First-principles data

NiZnN2Cl2 (Amm2, orthorhombic), at 4 GPa / PBE / density of states within about 0.2 eV of the Fermi energy 0.427 states/eV per atom
VTi2C2N (P-3m1), on the lattice of HfTi2C2N / TPSS / density of states within about 0.2 eV of the Fermi energy 0.333 states/eV per atom
ZrMoGeSi3 (Amm2) / SCAN / density of states within about 0.2 eV of the Fermi energy 0.371 states/eV per atom
Ga2BiCl (P-6m2) / rev-vdW-DF2 / density of states within about 0.2 eV of the Fermi energy 0.276 states/eV per atom
epsilon-W2C / optB86b-vdW / density of states within about 0.2 eV of the Fermi energy 0.582 states/eV per atom
Ni3Ag3Sn2 (Pm), +3.6% biaxial strain in the (001) plane, other dimensions held / WC / density of states within about 0.2 eV of the Fermi energy 0.512 states/eV per atom / strain energy per atom 31.07 meV atom⁻¹ / mean in-plane normal stress in the tension-positive convention 7.870 GPa
Pt4GeSi3 (Pm, monoclinic), +1% biaxial strain in the (001) plane, other dimensions held / PBE / density of states within about 0.2 eV of the Fermi energy 0.254 states/eV per atom / strain energy per atom 3.404 meV atom⁻¹ / mean in-plane normal stress in the tension-positive convention 3.384 GPa
B2 AlRh / optB88-vdW (remark: doubtful) / density of states within about 0.2 eV of the Fermi energy 0.285 states/eV per atom
NaLiFe2P2 (P4mm, tetragonal), -0.5% biaxial strain in the (001) plane / PBEsol / density of states within about 0.2 eV of the Fermi energy 0.455 states/eV per atom / strain energy per atom 0.425 meV atom⁻¹ / mean in-plane normal stress in the tension-positive convention -0.911 GPa
Ti2GeO (Cmmm, orthorhombic) / PBE / density of states within about 0.2 eV of the Fermi energy 0.359 states/eV per atom / average band velocity magnitude at E_F 3.596 10⁵ m/s
W2CrAlN2 (P4mm, tetragonal), -1.5% biaxial strain in the (001) plane, other dimensions held / PBEsol / density of states within about 0.2 eV of the Fermi energy 0.580 states/eV per atom / strain energy per atom 12.57 meV atom⁻¹ / mean in-plane normal stress in the tension-positive convention -12.54 GPa
PdSnSb2 (R3m, rhombohedral), +0.75% shear strain between [11-20] and [1-100] / PBEsol / density of states within about 0.2 eV of the Fermi energy 0.405 states/eV per atom / average band velocity magnitude at E_F 7.088 10⁵ m/s / strain energy per atom 0.046 meV atom⁻¹ / shear stress component 0.067 GPa
hcp Fe (P63/mmc, hexagonal), at 6 GPa / vdW-DF-cx / density of states within about 0.2 eV of the Fermi energy 1.134 states/eV per atom / average band velocity magnitude at E_F 3.828 10⁵ m/s
NiCu2Zn (P4/mmm, tetragonal), +2% biaxial strain in the (001) plane, other dimensions held / PBEsol / density of states within about 0.2 eV of the Fermi energy 0.290 states/eV per atom / average band velocity magnitude at E_F 6.316 10⁵ m/s / strain energy per atom 9.460 meV atom⁻¹ / mean in-plane normal stress in the tension-positive convention 6.552 GPa
W3Mo (P2/m, monoclinic), +4.5% shear strain between [001] and [010] / r²SCAN (remark: doubtful: the differences between the cells may be largely numerical noise or rounding) / density of states within about 0.2 eV of the Fermi energy 0.423 states/eV per atom / average band velocity magnitude at E_F 8.004 10⁵ m/s
Co3Pt2Pd (P4/mmm), +1.6% uniaxial strain along [110], other dimensions held / PBEsol / density of states within about 0.2 eV of the Fermi energy 1.186 states/eV per atom / spin polarization near E_F -69.70 % / highest spin magnetic moment among all atomic sites 1.867 Bohr magnetons / uniaxial tensile stress (negative in compression) 5.406 GPa